Computed values

orthorhombic Ni2Cu (space group Immm); r2SCAN-L; net magnetic moment 0.3 μB per atom
Cu2HgPbS3Se (space group P1), P1 order with 50% unlike pairs; PET-OMAD-S (machine-learned potential); shear modulus (Hill average) 16.14 GPa; Young's modulus (Hill average) 44.49 GPa; highest zone-centre vibration of the computed cell 296.0 cm⁻¹; energy relative to the Cm order 1.016 meV/atom; Poisson's ratio (Hill average) 0.379; longitudinal speed of sound in a polycrystal 3.538 km/s
Fe2KSe2 (space group I4/mmm); revTPSS; density of states within about 0.2 eV of the Fermi level 0.444 states/eV per atom; spin polarisation near the Fermi level 22.68 %; largest spin moment on one atom 2.814 μB
tetragonal In7GaSb8 (space group P-4m2), under uniaxial strain of +1.6% in the [110] direction; DFT-LDA; volume 33 Å³ per atom
monoclinic PtS2F2 (space group C2/m); r2SCAN+rVV10; formation energy -0.5 eV per atom
orthorhombic TaRuCuPt (space group Pmmm); r2SCAN meta-GGA; computed band gap 0.0 eV
tetragonal Al2Se3 (aluminum selenide) (space group I4_1md); DFT (PBEsol); elastic constant C13 9.80 GPa; elastic constant C33 41.57 GPa; elastic constant C44 17.63 GPa; Poisson's ratio (Hill average) 0.255; longitudinal speed of sound in a polycrystal 3.587 km/s; transverse speed of sound in a polycrystal 2.057 km/s
Ta2Te3 (space group C2/m), -1.5% uniaxial strain along [010], other dimensions held; rev-vdW-DF2; density of states within about 0.2 eV of the Fermi level 0.491 states/eV per atom; energy relative to the unstrained cell 2.007 meV/atom; uniaxial stress, positive in tension -1.626 GPa